Relaxed structures from a DFT study of W on Zr's site in HfZrO4 (P21)

They can include metastable forms and reference structures, such as a clean host or a free molecule. Learned potentials proposed many of the starting structures, and made any amorphous part.

A periodic cell (Hf16O64WZr15, charge -2, atomic moments summing to 1.9 μB), relaxed in r2SCAN with forces of up to 0.20 eV/Å left:
96
Lattice="-0.0046 0 10.5321 10.0993 0 5.2652 -0.0023 10.1551 5.266" pbc="T T T"
O 1.858 0.066 2.091
W 1.669 2.092 2.302
Zr 3.82 0.05 2.754
O 2.819 3.337 3.396
O 0.306 1.333 3.878
O 5.263 1.312 3.88
O 0.183 6.398 3.852
O 0.044 3.948 4.201
O 2.909 0.699 4.629
O 7.924 0.739 4.586
O 2.864 5.808 4.578
Hf 3.872 2.553 5.087
Hf 1.178 0.049 5.433
Hf 6.225 0.019 5.431
Hf 1.166 5.101 5.44
O 2.118 8.196 5.865
O 2.202 3.277 5.993
O 7.205 3.252 5.951
O 4.857 1.282 6.479
O 9.994 1.303 6.481
O 4.848 6.347 6.469
O 4.85 3.814 6.692
O 2.15 0.7 7.235
O 7.237 0.71 7.188
O 2.132 5.763 7.234
O 7.199 5.776 7.206
Zr 6.221 2.552 7.744
Zr 6.21 7.623 7.737
Zr 1.193 7.692 7.705
Zr 1.19 2.575 7.757
Zr 3.878 0.015 8.072
Zr 9.003 0.084 8.055
Zr 8.96 5.046 8.063
Zr 3.835 5.075 8.108
O 7.924 3.225 8.604
O 2.941 8.213 8.591
O 7.921 8.354 8.592
O 2.907 3.199 8.662
O 0.191 1.295 9.147
O 5.24 1.263 9.134
O 0.18 6.395 9.132
O 5.219 6.352 9.133
O 0.23 3.836 9.323
O 0.194 8.929 9.319
O 5.234 8.922 9.317
O 5.242 3.807 9.375
O 7.96 0.735 9.823
O 7.859 5.851 9.829
O 2.872 0.68 9.941
O 2.85 5.784 9.871
Hf 8.891 7.611 10.339
Hf 8.962 2.576 10.358
Hf 3.868 7.623 10.355
Hf 3.861 2.505 10.463
Hf 6.222 5.079 10.707
Hf 1.13 5.097 10.756
O 7.28 3.304 11.249
O 7.195 8.335 11.203
O 2.187 8.372 11.21
O 2.218 3.351 11.298
O 4.96 1.242 11.71
O 9.917 1.31 11.747
O 4.851 6.348 11.73
O 9.887 6.357 11.731
O 4.855 8.903 11.94
O 9.803 8.875 11.864
O 4.877 3.795 11.98
O 9.931 3.825 11.996
O 7.241 0.723 12.445
O 7.207 5.792 12.472
O 2.147 5.855 12.461
Zr 6.254 2.556 13.022
Zr 6.243 7.636 12.996
Zr 1.168 7.667 12.983
Zr 8.922 0.044 13.334
Zr 3.827 5.09 13.335
Zr 8.934 5.114 13.335
O 7.952 3.27 13.907
O 2.898 8.34 13.864
O 7.944 8.356 13.865
O 5.224 6.36 14.394
O 5.221 3.834 14.613
O 0.166 8.904 14.552
O 5.259 8.892 14.58
O 7.894 5.841 15.108
Hf 3.884 7.608 15.618
Hf 8.927 7.652 15.61
Hf 8.963 2.588 15.674
Hf 1.129 10.089 15.936
Hf 6.264 10.146 15.941
Hf 6.226 5.078 15.991
O 7.239 8.35 16.497
O 9.904 6.426 17.006
O 9.781 3.915 17.083
O 4.838 8.884 17.163
O 9.903 8.939 17.175

A periodic cell (Hf16O64WZr15, charge -3, net moment 1 μB), relaxed in DD-RSH-CAM with forces of up to 0.35 eV/Å left:
96
Lattice="-0.0046 0 10.5321 10.0993 0 5.2652 -0.0023 10.1551 5.266" pbc="T T T"
O 1.861 0.052 2.152
W 1.65 2.097 2.181
Zr 3.813 0.032 2.756
O 2.838 3.306 3.378
O 5.247 1.304 3.849
O 0.161 6.413 3.821
O 0.257 1.317 3.861
O 0.011 3.972 4.221
O 2.91 0.704 4.601
O 7.915 0.767 4.562
O 2.863 5.788 4.556
Hf 3.866 2.54 5.075
Hf 6.243 0.009 5.43
Hf 1.176 0.051 5.42
Hf 1.18 5.092 5.454
O 2.135 8.186 5.887
O 2.203 3.283 6.011
O 7.201 3.266 5.982
O 4.88 6.341 6.445
O 4.883 1.27 6.464
O 9.946 1.291 6.5
O 4.847 3.804 6.72
O 2.184 0.737 7.218
O 7.259 0.736 7.185
O 2.168 5.774 7.237
O 7.229 5.815 7.195
Zr 6.211 7.615 7.734
Zr 1.212 7.688 7.7
Zr 6.2 2.54 7.768
Zr 1.186 2.565 7.762
Zr 8.994 0.068 8.054
Zr 3.84 5.036 8.135
Zr 8.942 5.05 8.075
O 7.89 3.267 8.614
O 2.927 8.231 8.603
O 7.893 8.392 8.602
O 2.849 3.196 8.724
O 5.231 1.236 9.099
O 0.176 1.32 9.13
O 0.154 6.406 9.094
O 5.191 6.353 9.086
O 0.213 3.85 9.347
O 5.23 3.807 9.348
O 0.172 8.922 9.325
O 5.224 8.914 9.325
O 7.943 0.748 9.802
O 2.837 5.811 9.849
O 7.845 5.874 9.813
O 2.946 0.523 9.856
Hf 8.957 2.561 10.35
Hf 8.909 7.622 10.342
Hf 3.864 7.609 10.355
Hf 3.693 2.35 10.539
Hf 6.219 5.033 10.69
Hf 1.131 5.131 10.764
O 2.191 8.404 11.219
O 7.219 8.354 11.224
O 7.297 3.307 11.27
O 2.278 3.534 11.419
O 4.981 1.218 11.716
O 9.941 1.319 11.746
O 4.885 6.324 11.696
O 9.916 6.356 11.722
O 9.836 8.869 11.897
O 4.923 3.774 12.018
O 9.952 3.829 12.031
O 4.885 8.875 11.951
O 7.281 0.751 12.433
O 7.253 5.821 12.458
O 2.177 5.936 12.462
Zr 6.263 2.534 13.02
Zr 6.248 7.601 12.989
Zr 1.166 7.687 12.993
Zr 8.929 0.04 13.346
Zr 3.798 5.037 13.301
Zr 8.934 5.106 13.333
Zr 3.887 10.136 13.308
O 2.893 8.324 13.841
O 7.923 3.31 13.919
O 7.908 8.377 13.872
O 5.197 6.333 14.338
O 5.212 3.822 14.628
O 0.156 8.931 14.561
O 5.258 8.862 14.575
O 7.887 5.855 15.092
Hf 3.878 7.586 15.595
Hf 8.913 7.651 15.604
Hf 8.953 2.596 15.684
Hf 6.259 10.135 15.929
Hf 6.228 5.064 15.983
Hf 1.186 10.132 15.997
O 7.241 8.362 16.515
O 9.922 6.452 17.001
O 9.779 3.938 17.106
O 4.851 8.872 17.188
O 9.914 8.959 17.197

A periodic cell (Hf16O64WZr15, charge -4), relaxed in DD-RSH-CAM:
96
Lattice="-0.0046 0 10.5321 10.0993 0 5.2652 -0.0023 10.1551 5.266" pbc="T T T"
O 1.812 0.015 2.118
W 1.793 2.035 2.141
Zr 3.771 0.066 2.759
O 2.846 3.315 3.349
O 0.165 6.417 3.812
O 0.265 1.311 3.943
O 5.258 1.315 3.856
O 0.017 3.979 4.216
O 2.873 5.78 4.542
O 7.92 0.761 4.558
O 2.94 0.657 4.667
Hf 3.866 2.538 5.052
Hf 6.245 0.017 5.423
Hf 1.168 0.06 5.439
Hf 1.189 5.099 5.445
O 2.124 8.171 5.857
O 2.199 3.271 5.994
O 7.202 3.262 5.973
O 4.884 6.346 6.43
O 4.89 1.281 6.468
O 9.936 1.295 6.524
O 4.841 3.805 6.694
O 2.175 0.739 7.239
O 7.265 0.728 7.181
O 2.174 5.776 7.224
O 7.226 5.814 7.191
Zr 6.197 7.634 7.719
Zr 1.21 7.701 7.68
Zr 6.204 2.544 7.764
Zr 1.191 2.577 7.771
Zr 9.025 0.093 8.054
Zr 3.848 5.032 8.131
Zr 8.943 5.051 8.064
O 7.917 3.25 8.6
O 2.92 8.242 8.589
O 7.895 8.388 8.585
O 2.855 3.207 8.718
O 5.244 1.231 9.093
O 0.177 1.324 9.14
O 0.151 6.414 9.075
O 5.188 6.367 9.071
O 5.282 3.834 9.294
O 0.223 3.856 9.337
O 0.179 8.926 9.312
O 5.246 8.909 9.317
O 2.963 0.473 9.834
O 7.944 0.752 9.798
O 2.843 5.833 9.828
O 7.849 5.869 9.807
Hf 8.976 2.559 10.349
Hf 3.868 7.628 10.335
Hf 8.907 7.625 10.327
Hf 3.636 2.3 10.582
Hf 6.219 5.028 10.679
Hf 1.148 5.14 10.758
O 7.217 8.35 11.21
O 2.185 8.398 11.214
O 7.309 3.313 11.265
O 2.29 3.601 11.4
O 5.01 1.234 11.714
O 4.889 6.335 11.679
O 9.918 6.358 11.706
O 9.927 1.329 11.786
O 4.888 8.881 11.935
O 9.82 8.868 11.873
O 4.943 3.793 12.013
O 9.963 3.839 12.025
O 7.283 0.749 12.429
O 7.258 5.826 12.453
O 2.18 5.96 12.457
Zr 6.263 2.54 13.014
Zr 6.258 7.61 12.976
Zr 1.165 7.695 12.98
Zr 8.926 0.052 13.342
Zr 3.801 5.051 13.273
Zr 8.937 5.107 13.327
Zr 3.9 10.141 13.295
O 2.905 8.314 13.82
O 7.934 3.308 13.915
O 7.918 8.376 13.858
O 5.202 6.339 14.322
O 0.155 8.933 14.535
O 5.217 3.829 14.613
O 5.269 8.862 14.553
O 7.889 5.856 15.085
Hf 3.884 7.594 15.579
Hf 8.916 7.656 15.59
Hf 8.98 2.599 15.697
Hf 6.256 10.144 15.917
Hf 6.228 5.061 15.975
Hf 1.177 10.142 15.966
O 7.241 8.363 16.5
O 9.923 6.468 16.995
O 9.757 3.97 17.079
O 4.84 8.879 17.157
O 9.908 8.97 17.182

A periodic cell (Hf16O64WZr15, charge -2), relaxed in DD-RSH-CAM with forces of up to 0.34 eV/Å left:
96
Lattice="-0.0046 0 10.5321 10.0993 0 5.2652 -0.0023 10.1551 5.266" pbc="T T T"
W 1.769 1.963 2.48
O 2.883 3.319 3.337
O 0.204 1.296 3.816
O 5.217 1.293 3.845
O 0.173 6.413 3.822
O 0.021 3.958 4.214
O 2.709 0.928 4.383
O 2.873 5.784 4.543
O 7.921 0.757 4.571
Hf 3.888 2.575 5.099
Hf 1.143 0.047 5.42
Hf 6.239 0.001 5.422
Hf 1.177 5.108 5.454
O 2.126 8.171 5.864
O 7.185 3.247 5.975
O 2.217 3.319 6
O 4.854 1.257 6.431
O 10.056 1.33 6.507
O 4.888 6.335 6.451
O 4.858 3.804 6.742
O 2.205 0.763 7.157
O 7.257 0.754 7.173
O 2.173 5.795 7.234
O 7.246 5.827 7.191
O 1.855 10.075 7.433
Zr 1.183 2.569 7.748
Zr 6.226 7.601 7.735
Zr 1.216 7.709 7.709
Zr 6.21 2.535 7.759
Zr 8.968 0.054 8.035
Zr 3.847 10.145 7.987
Zr 3.825 5.055 8.128
Zr 8.954 5.05 8.078
O 7.86 3.298 8.628
O 2.956 8.182 8.613
O 7.893 8.396 8.609
O 2.841 3.224 8.707
O 5.207 1.242 9.077
O 0.173 1.312 9.11
O 5.21 6.335 9.099
O 0.164 6.4 9.095
O 0.217 3.835 9.335
O 0.161 8.916 9.334
O 5.205 8.915 9.336
O 5.191 3.783 9.4
O 7.923 0.767 9.792
O 7.855 5.876 9.813
O 2.886 0.637 9.867
O 2.852 5.756 9.882
Hf 8.934 2.575 10.348
Hf 8.909 7.624 10.346
Hf 3.863 7.584 10.366
Hf 3.769 2.446 10.486
Hf 6.234 5.046 10.697
Hf 1.135 5.059 10.792
O 7.216 8.358 11.229
O 2.222 8.453 11.214
O 7.286 3.31 11.28
O 2.168 3.309 11.448
O 4.972 1.225 11.693
O 9.934 1.319 11.721
O 4.896 6.326 11.719
O 9.919 6.369 11.727
O 9.813 8.882 11.886
O 4.899 3.776 12.01
O 9.951 3.832 12.022
O 4.89 8.881 11.965
O 7.271 0.753 12.444
O 7.255 5.825 12.459
O 2.203 5.906 12.45
Zr 6.263 2.53 13.026
Zr 6.258 7.616 12.995
Zr 1.172 7.673 12.994
Zr 8.924 0.037 13.35
Zr 3.853 5.09 13.307
Zr 8.944 5.11 13.337
Zr 3.871 10.138 13.311
O 2.886 8.346 13.848
O 7.918 3.309 13.923
O 7.905 8.393 13.883
O 5.217 6.349 14.351
O 5.213 3.835 14.632
O 0.165 8.932 14.573
O 5.241 8.876 14.585
O 7.893 5.857 15.09
Hf 3.88 7.576 15.606
Hf 8.926 7.631 15.61
Hf 8.961 2.586 15.683
Hf 6.267 10.128 15.928
Hf 6.25 5.062 15.993
Hf 1.179 10.118 16.007
O 7.254 8.366 16.521
O 9.964 6.447 16.997
O 9.706 3.964 17.073
O 4.862 8.861 17.181
O 9.926 8.952 17.21

A periodic cell (Hf16O64WZr15, charge -1, net moment 3 μB), relaxed in HSE06 with forces of up to 0.23 eV/Å left:
96
Lattice="-0.0046 0 10.5321 10.0993 0 5.2652 -0.0023 10.1551 5.266" pbc="T T T"
O 2.163 0.518 1.963
W 1.257 2.348 2.235
O 2.854 3.241 3.315
O 0.192 1.323 3.835
O 0.175 6.398 3.846
O 5.241 1.275 3.859
O 0.016 3.936 4.209
O 2.883 0.704 4.575
O 7.903 0.744 4.561
O 2.846 5.802 4.56
Hf 3.826 2.541 5.065
Hf 1.163 0.037 5.417
Hf 6.221 0.011 5.446
Hf 1.15 5.086 5.445
O 2.161 8.3 5.941
O 2.164 3.271 5.97
O 7.221 3.271 5.966
O 9.874 1.242 6.466
O 4.841 1.279 6.474
O 4.852 6.352 6.465
O 4.852 3.821 6.677
O 2.154 0.723 7.195
O 7.208 0.724 7.194
O 2.152 5.799 7.213
O 7.212 5.786 7.195
Zr 6.214 2.555 7.725
Zr 1.18 7.633 7.731
Zr 6.242 7.6 7.74
Zr 1.18 2.557 7.756
Zr 3.854 0.017 8.058
Zr 8.921 0.034 8.073
Zr 3.85 5.091 8.061
Zr 8.94 5.061 8.085
Zr 3.896 10.13 8.086
O 2.888 3.256 8.598
O 7.888 3.251 8.604
O 2.891 8.292 8.599
O 7.916 8.365 8.6
O 0.168 1.295 9.127
O 5.227 1.273 9.121
O 0.168 6.371 9.125
O 5.207 6.351 9.106
O 5.233 3.821 9.326
O 0.179 8.914 9.317
O 5.235 8.882 9.34
O 0.183 3.829 9.35
O 2.852 0.75 9.836
O 7.908 0.72 9.826
O 2.849 5.805 9.835
O 7.869 5.869 9.814
Hf 3.888 2.551 10.359
Hf 8.916 2.554 10.365
Hf 3.853 7.608 10.372
Hf 8.908 7.632 10.357
Hf 1.16 5.093 10.73
Hf 6.223 5.093 10.7
O 2.226 3.324 11.211
O 2.171 8.369 11.224
O 7.225 8.359 11.242
O 7.239 3.294 11.252
O 4.845 1.271 11.747
O 9.901 1.292 11.745
O 4.864 6.354 11.726
O 9.886 6.357 11.742
O 4.877 3.813 11.945
O 9.904 8.886 11.942
O 9.926 3.816 12.022
O 4.856 8.894 11.959
O 7.21 0.732 12.452
O 7.215 5.802 12.464
O 2.165 5.851 12.454
Zr 6.223 2.556 13.007
Zr 6.218 7.618 13.002
Zr 1.161 7.657 12.991
Zr 8.906 0.033 13.332
Zr 3.802 5.037 13.327
Zr 8.913 5.097 13.338
O 7.913 3.27 13.889
O 7.917 8.336 13.872
O 2.86 8.358 13.873
O 5.202 6.34 14.371
O 5.215 3.808 14.589
O 0.167 8.917 14.578
O 5.225 8.889 14.592
O 7.895 5.82 15.1
Hf 8.918 2.563 15.64
Hf 3.859 7.6 15.614
Hf 8.913 7.632 15.626
Hf 6.206 5.076 15.969
Hf 1.173 10.136 15.955
Hf 6.215 10.153 15.97
O 7.228 8.35 16.504
O 9.896 6.375 17.015
O 9.906 3.819 17.218
O 4.87 8.878 17.217
O 9.9 8.918 17.199

A periodic cell (Hf16O64WZr15, charge -1, net moment 1 μB), relaxed in DD-RSH-CAM with forces of up to 0.12 eV/Å left:
96
Lattice="-0.0046 0 10.5321 10.0993 0 5.2652 -0.0023 10.1551 5.266" pbc="T T T"
O 2.193 0.634 1.94
W 1.218 2.378 2.262
O 2.833 3.231 3.319
O 0.184 1.296 3.838
O 5.225 1.261 3.835
O 0.149 6.39 3.82
O 0.041 3.909 4.178
O 7.881 0.762 4.547
O 2.818 5.818 4.535
O 2.866 0.71 4.564
Hf 3.821 2.517 5.068
Hf 1.161 0.021 5.419
Hf 1.151 5.067 5.434
O 2.189 3.289 5.988
O 7.241 3.285 5.982
O 2.194 8.355 5.964
O 4.867 6.344 6.437
O 9.829 1.207 6.496
O 4.85 1.272 6.458
O 4.875 3.815 6.705
O 2.172 0.748 7.186
O 7.208 0.732 7.194
O 2.181 5.828 7.182
O 7.231 5.808 7.176
Zr 6.22 2.536 7.731
Zr 1.183 7.616 7.732
Zr 6.245 7.595 7.741
Zr 1.182 2.545 7.759
Zr 3.851 0.008 8.057
Zr 8.917 0.018 8.077
Zr 3.851 5.081 8.053
Zr 8.928 5.056 8.072
Zr 3.89 10.127 8.077
O 2.86 3.287 8.619
O 7.875 3.277 8.616
O 2.863 8.335 8.608
O 7.9 8.379 8.614
O 0.153 1.289 9.123
O 5.209 1.265 9.101
O 5.192 6.344 9.076
O 0.148 6.359 9.093
O 5.22 3.812 9.348
O 0.158 8.897 9.343
O 0.177 3.821 9.361
O 5.22 8.874 9.358
O 2.829 0.782 9.817
O 7.887 0.75 9.814
O 2.824 5.841 9.804
O 7.863 5.87 9.792
Hf 3.883 2.543 10.366
Hf 8.923 2.543 10.363
Hf 3.849 7.606 10.369
Hf 8.909 7.622 10.363
Hf 1.167 0.007 10.708
Hf 1.178 5.077 10.724
Hf 6.233 5.074 10.7
Hf 6.222 10.152 10.714
O 2.188 8.385 11.241
O 7.271 3.307 11.266
O 2.291 3.389 11.268
O 7.243 8.373 11.253
O 4.865 1.267 11.726
O 9.908 1.282 11.74
O 4.878 6.345 11.691
O 9.906 6.343 11.715
O 4.918 3.807 11.974
O 9.942 3.81 12.022
O 4.87 8.885 11.981
O 9.927 8.87 11.97
O 7.228 0.744 12.443
O 7.239 5.823 12.444
O 2.183 5.877 12.44
Zr 6.237 2.538 13.015
Zr 1.166 7.642 12.998
Zr 6.216 7.601 13.009
Zr 8.903 0.017 13.332
Zr 3.789 5.007 13.308
Zr 8.907 5.081 13.33
O 7.902 3.287 13.906
O 7.888 8.347 13.887
O 2.836 8.38 13.884
O 5.178 6.323 14.338
O 5.193 3.791 14.614
O 0.153 8.917 14.607
O 5.204 8.878 14.616
O 7.872 5.832 15.077
Hf 3.846 7.586 15.61
Hf 8.904 7.609 15.621
Hf 8.923 2.545 15.651
Hf 6.207 5.058 15.959
Hf 6.22 10.141 15.967
O 7.248 8.367 16.516
O 9.908 6.349 16.99
O 9.931 3.785 17.223
O 4.89 8.875 17.244
O 9.916 8.903 17.227

A periodic cell (Hf16O64WZr15, charge -1, net moment 3 μB), relaxed in DD-RSH-CAM with forces of up to 0.12 eV/Å left:
96
Lattice="-0.0046 0 10.5321 10.0993 0 5.2652 -0.0023 10.1551 5.266" pbc="T T T"
O 2.19 0.545 1.941
W 1.249 2.353 2.251
O 2.838 3.265 3.336
O 0.172 1.31 3.821
O 5.226 1.265 3.835
O 0.154 6.39 3.822
O 7.887 0.764 4.543
O 2.827 5.821 4.543
O 2.867 0.72 4.563
Hf 3.824 2.525 5.066
Hf 1.167 0.024 5.418
Hf 1.154 5.072 5.444
O 2.185 3.291 5.987
O 7.236 3.286 5.982
O 2.18 8.318 5.952
O 9.901 1.234 6.45
O 4.87 6.343 6.442
O 4.862 1.271 6.455
O 4.873 3.815 6.703
O 2.18 0.746 7.181
O 7.234 0.746 7.177
O 2.175 5.823 7.196
O 7.233 5.811 7.178
Zr 6.221 2.539 7.726
Zr 1.182 7.622 7.731
Zr 6.245 7.587 7.742
Zr 1.183 2.543 7.755
Zr 3.854 0.002 8.056
Zr 8.923 0.021 8.073
Zr 8.933 5.05 8.077
Zr 3.847 5.077 8.059
Zr 3.89 10.117 8.082
O 2.865 3.278 8.614
O 7.863 3.277 8.623
O 2.867 8.316 8.616
O 7.893 8.387 8.616
O 0.152 1.285 9.102
O 5.21 1.266 9.096
O 5.189 6.341 9.083
O 0.152 6.364 9.1
O 5.214 3.812 9.346
O 0.162 8.906 9.34
O 0.166 3.82 9.368
O 5.215 8.873 9.361
O 10.085 3.943 9.501
O 7.888 0.739 9.808
O 2.833 0.77 9.817
O 2.826 5.824 9.817
O 7.848 5.886 9.797
Hf 3.886 2.536 10.359
Hf 8.91 2.539 10.367
Hf 3.846 7.594 10.372
Hf 8.904 7.615 10.359
Hf 1.161 5.077 10.731
Hf 6.227 5.076 10.7
Hf 6.225 10.153 10.71
O 2.243 3.335 11.231
O 2.189 8.389 11.243
O 7.258 3.312 11.271
O 7.245 8.379 11.258
O 4.868 1.266 11.723
O 9.918 1.285 11.727
O 4.883 6.348 11.703
O 9.904 6.348 11.724
O 4.892 3.805 11.969
O 9.943 3.811 12.044
O 4.874 8.885 11.981
O 9.921 8.88 11.962
O 7.232 0.755 12.436
O 7.238 5.826 12.446
O 2.188 5.868 12.437
Zr 6.227 2.542 13.01
Zr 1.164 7.638 12.992
Zr 6.224 7.605 13.007
Zr 8.901 0.017 13.328
Zr 3.8 5.022 13.329
Zr 8.907 5.082 13.338
O 7.892 3.291 13.906
O 2.834 8.382 13.887
O 7.894 8.363 13.888
O 5.185 6.332 14.349
O 5.2 3.8 14.612
O 0.148 8.909 14.597
O 5.206 8.88 14.613
O 7.877 5.841 15.081
Hf 8.916 2.549 15.645
Hf 3.855 7.585 15.613
Hf 8.907 7.619 15.624
Hf 6.215 5.061 15.966
Hf 1.179 10.119 15.954
Hf 6.22 10.137 15.968
O 7.248 8.37 16.52
O 9.917 6.373 16.991
O 9.908 3.824 17.231
O 4.889 8.87 17.241
O 9.918 8.91 17.224
